DFT results

At the transition-state theory on PBEsol level, a single Ru adatom at an A step (with a square microfacet), with Bi in every third site of its edge, of Ru(0001) (remark: the same calculation in r2SCAN+rVV10 missed its lab check on barriers; the adatom is metastable, as it's lower once it enters or rearranges the surface; functionals disagree on its spin; the added element's arrangement is assumed) shows a hop-over (roll-over) step-descent rate per path at 25 °C of 2e-05 s⁻¹, a hop-over (roll-over) step-descent rate per path at 100 °C of 0.060 s⁻¹, a hop-over (roll-over) step-descent rate per path at 250 °C of 550 s⁻¹ and a hop-over (roll-over) step-descent rate per path at 400 °C of 87000 s⁻¹.
According to LDA, wurtzite AlN with Zr on 6.25% of the cation sites and compensating vacancies on 2.08% of the cation sites ((0001) film at +1% biaxial strain, one quasi-random Al44Zr3N48 cell) (remark: the same calculation in r2SCAN+rVV10 missed its lab check) has an ε$_{∞}$ perpendicular to c of 4.77 and a high-frequency relative permittivity ε$_{∞}$ along c of 5.02.
According to harmonic transition-state theory on RPBE//rev-vdW-DF2, H loss from cyclo[CCCH$_{2}$CHCCCHCH]* to the surface, giving cyclo[CCCHCHCCCHCH]* + H*, on Al/Ir-terminated IrAl(110) has a lg(k$_{fwd}$/s⁻¹) at 200 °C of 2.0, a lg(k$_{fwd}$/s⁻¹) at 300 °C of 4.0, a lg(k$_{fwd}$/s⁻¹) at 400 °C of 5.4 and a log10 of the reverse rate constant in s⁻¹ at 300 °C, per site at unit coverages of 1.7.
At the rev-vdW-DF2 level, subsurface interstitial N under the Si-terminated tetragonal MoSi2(112) surface (1.2 N atoms/nm², most stable site 2.15 to 4.3 Å deep) (remark: this method missed its lab check on pure metals) shows an absorption energy of N relative to NH$_{3}$(g) − 3/2 H$_{2}$(g) (negative = exothermic) of 2.62 eV and an energy relative to the N adatom of 2.72 eV.
At the PBE0-D3(BJ)//ωB97X-D3(BJ) level, the reactant-side complex (Al(CH$_{3}$)$_{3}$ + SiH$_{3}$OH → Al(OSiH$_{3}$)(CH$_{3}$)$_{2}$ + CH$_{4}$, gas phase) (singlet; second reactant: a molecular model of a lone silanol, in its smallest model; surface modeled: silica) (remark: not checked against measurements) shows a H − H(separated reactants) at 298 K of -64.8 kJ mol⁻¹.
At the r2SCAN level, C on Si's site next to Cl on C's site in 4H-SiC [P63mc] (4H polytype, charge +1, on the C site with 4 Si at 1.88 to 1.90 Å and the Si site with 4 C at 1.88 to 1.89 Å) (remark: such values missed their lab check; the frozen core may make Si's shifts 10 to 20% too large) shows a silicon 2p initial-state chemical shift in binding energy, referenced to the perfect lattice and averaged over the 2 atoms in the lower-valued of 2 distinct sets lying 3.0 Å from the centre of the defect of 1.23 eV, an initial-state ΔE$_{B}$(Si 2p) w.r.t. perfect crystal (one atom at r = 3.0 Å from defect center, higher-valued of 2 site types at this r) of 1.30 eV and a mean initial-state Si 2p binding energy shift of 3 atoms at 3.5 Å from the defect centre, relative to the pristine crystal of 0.02 eV.
According to harmonic transition-state theory on rev-vdW-DF2, the conversion of adsorbed Al(CH$_{3}$)$_{3}$ and adsorbed CuI into adsorbed Al(CH$_{3}$)$_{3}$I and adsorbed Cu on Al-terminated θ-CuAl$_{2}$(001) (remark: this method missed its lab check on barriers; only an estimate, as no saddle converged; further bonds break past the saddle) has a log₁₀(k$_{1}$/s⁻¹), forward step, per site with θ = 1 for each adsorbed reactant, T = 200 °C of 4.0, a log₁₀(k$_{1}$/s⁻¹), forward step, per site with θ = 1 for each adsorbed reactant, T = 300 °C of 5.3 and a log₁₀(k$_{1}$/s⁻¹), forward step, per site with θ = 1 for each adsorbed reactant, T = 400 °C of 6.2.
At the HSE06-D3(BJ)//r²SCAN+rVV10 level, the etch step *Ga + *OH + HF(g) → *Ga-F + H2O(g) (HF turning OH into H2O) on GaAs(110), with one OH on each top Ga and one H on each top As (1.35 nm² cell) (remark: not checked against measurements; the surface is metastable, as it has a lower form) shows a binding energy of the reactant on the surface before reaction (negative if bound) of -0.84 eV, an overall reaction energy, separated reactants to separated products of -0.35 eV, a reaction energy from the separated reactants to the adsorbed products, before desorption of -0.82 eV and an energy change on desorption of the gaseous product of 0.47 eV.
According to scalar-relativistic r²SCAN, a pair of neutral Fe and Sb atoms in vacuum (lowest electronic state found, head-on collision, by centre-of-mass energy) (remark: not checked against measurements) has a r$_{min}$ at 1000 eV of 0.616 Å and a r$_{min}$ at 3000 eV of 0.4419 Å.
At the r²SCAN-D4//ωB97X-D3(BJ) level, the gas-phase dissociative electron attachment e⁻ + WCpH2 → WH2 + Cp⁻ (remark: not checked against measurements; a ground state's spin is unsure) shows an E$_{th}$ (thermochemical, 0 K) of 2.33 eV.
According to r²SCAN ΔSCF on r²SCAN+rVV10 geometries, a surface Si atom (bonded to 4 Ni and Si, and to B of the adsorbate; 0.1 Å above the adsorbate-free surface's top heavy atom) beside reacted B2H6 (split into B2H5 (on Ni and Si) and H (on Si)) on clean NiSi(010) slab (Miller indices referred to the Pnma cell with b shortest) (coverage 0.89 per nm²) (remark: its lab check passed, but had no case like this; the thin slab distorts; the surface is metastable, as it has a lower form; other products may be lower) has a Si 2p3/2 core-level binding energy relative to E$_{F}$ (calibrated against one experimental peak) of 99.10 eV, a binding energy offset of the silicon 2p3/2 photoemission peak from the substrate's own peak of -0.46 eV, a Si 2p3/2 CLS in the initial-state approximation, relative to the substrate peak of -0.42 eV and a Si 2p3/2 final-state shift vs. the substrate line of -0.04 eV.
At the r²SCAN+rVV10 level, a freestanding TiO$_{2}$ thin film with (110) surfaces and 6 cation layers derived from the orthorhombic α-PbO$_{2}$-type structure (Pbcn) (indexed on a 4.5 × 5.5 × 4.9 Å cell, bare) (remark: the same calculation in HSE06 missed its lab check; the k-mesh can miss a band edge) shows an ionisation potential from the bulk valence band maximum averaged over the two faces of 7.51 eV.
According to B3LYP-D4/C-PCM, the intermediate in the aqueous cleavage of the Si-O bond of Si(OH)2-O in the ring Si(OH)2O(Si(OH)2O)2 (a cluster model of strained SiO2) by water (helped by H3PO4) (3 further explicit waters, etchant at 1 mol/L, associative path; at this point: adduct) has a Si-O bond distance (bond to the leaving group) of 1.708 Å.
According to LAK + a wind-force scattering model, the hop of a host Al atom into an adjacent Al vacancy in Ni$_{5}$Al$_{3}$ [Cmmm] (2.78 Å jump with fractional vector 0, -0.28, 0.5, from the 2b Al site to the 4j Al site, with the a axis shorter than b) (remark: the same calculation in r2SCAN missed its lab check; the calculated sign isn't robust; its sign is often wrong in transition metals) has an electromigration wind-force coefficient K, Z*$_{wind}$ × ρ, with j parallel to the jump vector (negative = force in the direction of electron flow) of 16 micro-ohm cm.
According to B2GP-PLYP-D3(BJ)//ωB97X-D3(BJ), the gas-phase ion-pair formation e⁻ + ZnMe(nBu) → ZnMe⁻ + nBu⁺ (rearranged) + e⁻ (remark: not checked against measurements) has an E$_{th}$ (thermochemical, 0 K) of 9.16 eV.
According to ωB97M-V/SMD//B3LYP-D4, the second transition state in the aqueous cleavage of the Si-O bond of SiH2(OSiH3)-OSiH3 (a cluster model of hydrogen silsesquioxane) by H3PO4 (3 further explicit waters, etchant at 1 mol/L, associative path; at this point: H transfer) has a Wiberg bond order between the central Si and the leaving O of 0.40, a net atomic charge of the silicon centre from intrinsic atomic orbitals of 1.33 e and a q$_{IAO}$(leaving O) of -0.93 e.
According to r²SCAN + T-matrix and Boltzmann transport, a Ge-for-In substitution in zinc-blende InP [F$\bar{4}$3m] (charge +1, no free-carrier scattering) (remark: this method missed its lab check on dopants that give free carriers; the defect's scattering is probably a little low) has a lattice heat conductivity for 1 × 10¹⁷ defects per cubic centimetre at 300 K of 64.1 W/(m K), a 300 K lattice thermal conductivity at a defect density of 1E18 cm-3 of 63.5 W/(m K), a phonon thermal conductivity at 300 K and a defect density of 1 × 10¹⁹ cm⁻³ of 57.8 W/(m K), a κ$_{latt}$(300 K) at a defect concentration of 1×10²⁰ cm⁻³ of 36.5 W/(m K) and a κ$_{ph}$ (T = 300 K, n$_{def}$ = 1 × 10²¹ cm⁻³) of 16.2 W/(m K).
At the LAK level, La on Hf's site in a stack of amorphous HfO$_{2}$ between W(110) electrodes with 6.2 more O per nm² (9.1 Å from the electrode's outer plane at interface 2, in the amorphous HfO2, at a site bonded to 7 O, 8.8×10¹³ per cm²) (remark: one site in one model; includes a wider rearrangement of the stack; not checked against measurements) shows a formation energy E$_{form}$ at the metal electrode's Fermi level (chemical potentials from dhcp La and hcp Hf) of -0.99 eV.
According to HSE06-D3(BJ)//r²SCAN+rVV10 with a ωB97M-V cluster correction, the etch step (*Si)(*SiH)2SiH + HBr(g) → (*Si)(*SiH)2SiBr + H2(g) (HBr replacing H) on Si(110) surface with each topmost Si atom bonded to one H atom (1.25 nm² cell) (remark: not checked against measurements; includes a rearrangement after desorption) has an E$_{des}$ of the gaseous product of -0.72 eV.
At the r²SCAN-D4/SMD//B3LYP-D4 level, the wet-etch step in which HBr in water breaks the In-O bond of the In$_{2}$O$_{3}$ cluster model In(OH)$_{2}$(H$_{2}$O)-OIn(OH)$_{2}$(H$_{2}$O) (3 further explicit waters, etchant at 1 mol/L, its parts already together, a path on which the metal first binds the new group) (remark: this method missed its lab check; a structure keeps a stray imaginary mode; includes the metal's uptake of water; the metal may hold too few waters; forms with a further bridge, which can be much lower, were left out) shows a relative Gibbs energy ΔG of the intermediate (bond uncleaved, incoming non-water group bound to the metal, 25 °C, separated reactants as zero) of -124.0 kJ mol⁻¹.
According to r²SCAN + Boltzmann transport with electron-phonon scattering, Ti$_{2}$SnC MAX phase (remark: this method missed its lab check) has an electron-phonon resistivity at 295 K along [100] of 11.0 micro-ohm cm, a ρ$_{c}$(295 K), phonon-limited of 27.3 micro-ohm cm, a phonon-limited ρ (295 K, from direction-averaged σ) of 13.7 micro-ohm cm and an electron mean free path λ at 295 K, from the ρλ product and the phonon-limited resistivity of 9.63 nm.
At the r2SCAN level, an O atom (bonded to 1 In and 3 Zn at 1.99 to 2.07 Å) in amorphous mixed oxide of indium, gallium and zinc in the atomic proportions 3:1:2 (defect-free, quenched sample 3) (remark: such values missed their lab check; a learned potential made the glass) shows a nuclear quadrupole coupling constant C_Q of ¹⁷O of -1.64 MHz and a quadrupolar asymmetry parameter η$_{Q}$ of 0.62.
At the ωB97M-V//r²SCAN+rVV10 level, the reaction N-H* + Hf(MeCp)2Me(OMe) → N-Hf(MeCp)2Me* + MeOH (Hf(MeCp)2Me(OMe) = methoxo(methyl)bis(methylcyclopentadienyl)hafnium) at a full inhibitor layer of acetic acid (bound by AcOH + NH2* → C2H3O2* + NH3; 4.3 per nm²) on a-Si$_{3}$N$_{4}$ surface bearing 4.3 NH$_{2}$ groups and 4.3 NH groups per nm² (1.16 nm² cell) (remark: not checked against measurements; a spectator ligand has slipped on or left its metal; its edge-sharing tetrahedra may be unusually reactive; one patch of a glass that a learned potential made; the slab has a lower form) shows a TS energy relative to separated reactants of 1.37 eV, an activation barrier relative to the adsorbed state of 2.35 eV, a shift of the transition-state energy by the inhibitor, inhibited less uninhibited surface, each at its best site of 1.54 eV, a ΔE$_{rxn}$ (separated reactants → adsorbed products) of 0.92 eV and an overall reaction energy, separated reactants to separated products of 1.79 eV.
According to RPBE on r²SCAN+rVV10 geometries, single Sb atom on Se-deficient freestanding monolayer 1T-PtSe$_{2}$, with a closest pair of Se atoms removed from the top and bottom surfaces (remark: the same calculation in r2SCAN+rVV10 missed its lab check; may not be converged) has an E$_{bind}$ at the most favourable binding site, free-atom reference, positive when bound of 3.15 eV, an E$_{TS}$ − E$_{free}$ atom for penetration through the sheet of -1.57 eV, an energy of the lowest-energy site referenced to the adatom on the pristine sheet of -2.73 eV and an energy relative to an adatom on the pristine sheet at the transition state for passing through of -1.15 eV.
According to HSE06 (partly with r²SCAN force constants) + T-matrix and Boltzmann transport, Hf on Ge's site in diamond-cubic Ge [Fd-3m] (neutral, Hf relaxed off the site, like an interstitial beside a vacancy, 1e20 defects/cm³, 300 K, relaxation-time approximation) (remark: the same calculation in r2SCAN missed its lab check; rough, as its electronic state depends on the k-points) has a phonon frequency f_50 at 50% of the accumulated κ$_{ph}$ of 0.62 THz and a phonon MFP at 50% thermal conductivity accumulation of 650 nm.
At the r2SCAN level, a Na-for-Al substitution in 2H-AlN (charge -2, atom: N with 3 Al at 1.80 to 1.81 Å and 1 Na at 2.17 Å, 2.2 Å from the defect) shows a N Bader charge q (ground state) of -2.36 e and a N Bader charge variation ΔQ with respect to the perfect lattice of 0.05 e.
According to ωB97X-D3(BJ), gaseous Ga(NCO)3⁻ (doublet, anion of: tris(isocyanato)gallium) has a zero-point vibrational energy (ZPVE) of 1.068 eV.
According to r²SCAN-D4//ωB97X-D3(BJ), the gas-phase ion-pair formation e⁻ + IrCp(C2H4)2 → Ir(C2H4)2⁺ + Cp⁻ + e⁻ (remark: not checked against measurements; a ground state's spin is unsure) has an E$_{th}$ (thermochemical, 0 K) of 9.35 eV.
At the scalar-relativistic LDA level, a pair of neutral S and Cr atoms in vacuum (lowest electronic state found, spin-unrestricted) (remark: unlike r2SCAN's) shows a difference between the numbers of majority- and minority-spin electrons at 1.6 Å of 2.
At the HSE06 level, a P-for-Si substitution in sinoite (Si$_{2}$N$_{2}$O) (charge -2, spin 1/2, about C1 symmetry, nucleus: N with 2 Si at 1.63 Å, 2.68 Å from the atom with the most spin) (remark: this charge is never the stable one) shows a nitrogen-14 hyperfine interaction tensor eigenvalue closest to zero of 22.3 MHz, a ¹⁴N principal hyperfine coupling constant (middle by magnitude) of 22.4 MHz, a largest-magnitude principal value of the ¹⁴N hyperfine tensor of 33.9 MHz and a core-polarization contribution to the ¹⁴N isotropic hyperfine coupling constant of -3.33 MHz.
According to r2SCAN, the dangling orbital on indium coordinated by two P and one O in the vicinity of the interface that HfO$_{2}$ forms with the In-terminated (001) surface of InP (0.9 Å into the InP from interface 2, the lower cation-terminated (001) face of InP against HfO2, total charge +1, reaction: In-H + H in a bond of the channel → bare In + H2) (remark: one path at one site in one model; the bonds that change differ from those named; the reactants have a lower arrangement; the products have a lower arrangement; only H's modes are counted; not checked against measurements) has a zero-point energy correction to the forward activation energy, with hydrogen of -0.073 eV, a zero-point energy correction to the forward activation energy, with deuterium of -0.051 eV, a ΔZPE of the reverse barrier with hydrogen of -0.108 eV, a ΔE$_{ZPE}$,rev (D) of -0.077 eV, a zero-point energy correction to the reaction energy, with hydrogen of 0.036 eV and a ZPE correction to ΔE$_{rxn}$ with D in place of H of 0.025 eV.
At the G₀W₀@r²SCAN + r²SCAN relaxation energies level, interstitial Si in GaAl7N8 [Cm] (an ordered alloy) (remark: a lower state may be missing; the host's gap may be too narrow; not converged with the cell's size; not checked against measurements) shows a trap level E$_{t}$ − E$_{v}$ (0/-1) of 4.61 eV and a trap level E$_{t}$ − E$_{v}$ (-1/-2) of 4.84 eV.